{"compound": "the reaction Ti(N(CH3)2)2Cl2* → Ti(CH3NCH2)(N(CH3)2)Cl2* + H* on Si-terminated C49-TiSi2(021) (axes a < c < b)", "method": "harmonic transition-state theory on rev-vdW-DF2", "remark": "this method missed its lab check on barriers; the barrier may be too low, as DFT didn't follow the whole path", "log10(k_f/s⁻¹) at 200 °C": 5.9, "log10(k_f/s⁻¹) at 300 °C": 7.1, "log10(k_f/s⁻¹) at 400 °C": 7.9, "log10 k_b (s⁻¹ per site, unit coverages) at 300 °C": 4.2, "base-10 logarithm of the reactive sticking coefficient at 300 °C": -0.2}
{"compound": "elementary step SiI2CH3* → SiICH3* + I* on the Si-terminated (210) surface of HfSi (cell with b < c < a)", "method": "harmonic transition-state theory on rev-vdW-DF2", "remark": "this method missed its lab check on barriers", "log10(k_f/s⁻¹) at 200 °C": 12.2, "log10(k_f/s⁻¹) at 300 °C": 12.3, "log10(k_f/s⁻¹) at 400 °C": 12.4, "log10 k_b (s⁻¹ per site, unit coverages) at 300 °C": 11.3}
{"compound": "the reaction Rh(CH2CHCHCH2)(Cp)* → Rh(CH2CHCHCH)(Cp)* + H* on Rh(100)", "method": "harmonic transition-state theory on rev-vdW-DF2", "remark": "this method missed its lab check on barriers; an adsorbate's ring lies on the surface, and has nearly left its metal; it probably has a faster way to split", "log10(k_f/s⁻¹) at 200 °C": 6.1, "log10(k_f/s⁻¹) at 300 °C": 7.3, "log10(k_f/s⁻¹) at 400 °C": 8.2, "log10 k_b (s⁻¹ per site, unit coverages) at 300 °C": 3.6}
{"compound": "elementary step CH3NH* → CH3* + NH* on the Al-terminated D0₂₃-ZrAl3(110) slab", "method": "harmonic transition-state theory on RPBE//rev-vdW-DF2", "log10(k_f/s⁻¹) at 200 °C": -7.9, "log10(k_f/s⁻¹) at 300 °C": -4.0, "log10(k_f/s⁻¹) at 400 °C": -1.3, "log10 k_b (s⁻¹ per site, unit coverages) at 300 °C": -7.1}
{"compound": "reaction Ir(EtCp)(chd)* + O* → Ir(chd)* + cyclo[C(CH2CH3)(O)CHCHCHCH]* on Ir(211) precovered with 7.7 O per nm²", "system": "1.82 nm² cell, chd: 1,3-cyclohexadiene", "method": "harmonic transition-state theory on r2SCAN+rVV10//rev-vdW-DF2", "remark": "the same calculation in rev-vdW-DF2 missed its lab check on clean surfaces' barriers; an adsorbate's ring lies on the surface, and has nearly left its metal; the path may rise further; only an estimate, as no saddle converged; may be too fast, as any rise to the separated fragments isn't counted", "common logarithm of the rate constant of the forward reaction in s⁻¹ per site, at 200 °C and unit coverages": -21.2, "common logarithm of the rate constant of the forward reaction in s⁻¹ per site, at 300 °C and unit coverages": -14.8, "common logarithm of the rate constant of the forward reaction in s⁻¹ per site, at 400 °C and unit coverages": -10.4}
{"compound": "the reaction chd* → cyclo[CH2CHCHCHCHCH]* + H* on Ru(0001) precovered with 5.9 CH3 per nm²", "system": "1.02 nm² cell, chd: 1,3-cyclohexadiene", "method": "harmonic transition-state theory on RPBE//rev-vdW-DF2", "remark": "may be too fast, as any rise to the separated fragments isn't counted; the reactant is unbound in this method, so this means little", "log10(k_f/s⁻¹) at 200 °C": 10.3, "log10(k_f/s⁻¹) at 300 °C": 10.9, "log10(k_f/s⁻¹) at 400 °C": 11.2}
{"compound": "CH3OH* → CH3O* + H* on Mo(321) precovered with 2.7 CH2CHCH2/nm²", "system": "periodic surface cell of 1.11 square nanometres", "method": "harmonic transition-state theory on RPBE//rev-vdW-DF2", "remark": "the reactant is unbound in this method, so this means little", "log10(k_f/s⁻¹) at 200 °C": 13.0, "log10(k_f/s⁻¹) at 300 °C": 13.1, "log10(k_f/s⁻¹) at 400 °C": 13.1}
{"compound": "reaction Ni(dmap)2* → Ni(dmap)* + dmap* on Ni/Si-terminated NiSi(111) precovered with 3.9 I per nm²", "system": "1.54 nm² cell, dmap: 1-dimethylamino-2-propoxide", "method": "harmonic transition-state theory on optB88-vdW//rev-vdW-DF2", "remark": "the same calculation in rev-vdW-DF2 missed its lab check on clean surfaces' barriers; may be too fast, as any rise to the separated fragments isn't counted", "log10(k_f/s⁻¹) at 200 °C": 8.8, "log10(k_f/s⁻¹) at 300 °C": 9.5, "log10(k_f/s⁻¹) at 400 °C": 10.0}
{"compound": "the reaction SiH* → H* + Si* on Pt(111)", "method": "harmonic transition-state theory on rev-vdW-DF2", "remark": "this method missed its lab check on barriers", "log10(k_f/s⁻¹) at 200 °C": 5.2, "log10(k_f/s⁻¹) at 300 °C": 6.6, "log10(k_f/s⁻¹) at 400 °C": 7.6, "log10 k_b (s⁻¹ per site, unit coverages) at 300 °C": 5.8}
{"compound": "Ta(CH3)3Cl2* + Si* → Ta(CH3)3Cl* + SiCl* step on Si-terminated TaSi2(10-12) bearing a Si precoverage of 11.8 atoms per nm²", "system": "periodic surface cell of 1.53 square nanometres", "method": "harmonic transition-state theory on rev-vdW-DF2", "remark": "this method missed its lab check on clean surfaces' barriers; the surface itself rearranges; the saddle has no imaginary mode on a rigid slab; the barrier may be too low, as DFT didn't follow the whole path; DFT didn't follow the whole path; may be too fast, as any rise to the separated fragments isn't counted", "common logarithm of the rate constant of the forward reaction in s⁻¹ per site, at 200 °C and unit coverages": 0.8, "common logarithm of the rate constant of the forward reaction in s⁻¹ per site, at 300 °C and unit coverages": 2.7, "common logarithm of the rate constant of the forward reaction in s⁻¹ per site, at 400 °C and unit coverages": 4.1}
{"compound": "reaction Al(C2H5)(Cp)* → Al(Cp)* + C2H5* on Al/Ru-terminated RuAl(110)", "method": "harmonic transition-state theory on rev-vdW-DF2", "remark": "this method missed its lab check on barriers; an adsorbate's ring lies on the surface, and has nearly left its metal", "log10(k_f/s⁻¹) at 200 °C": 7.0, "log10(k_f/s⁻¹) at 300 °C": 7.8, "log10(k_f/s⁻¹) at 400 °C": 8.4, "log10 k_b (s⁻¹ per site, unit coverages) at 300 °C": 10.1}
{"compound": "SiFI* → SiF* + I* on Co/Si-terminated CoSi2(110)", "method": "harmonic transition-state theory on r2SCAN+rVV10//rev-vdW-DF2", "remark": "the same calculation in rev-vdW-DF2 missed its lab check on barriers", "log10(k_f/s⁻¹) at 200 °C": 9.7, "log10(k_f/s⁻¹) at 300 °C": 10.2, "log10(k_f/s⁻¹) at 400 °C": 10.6, "log10 k_b (s⁻¹ per site, unit coverages) at 300 °C": 2.5}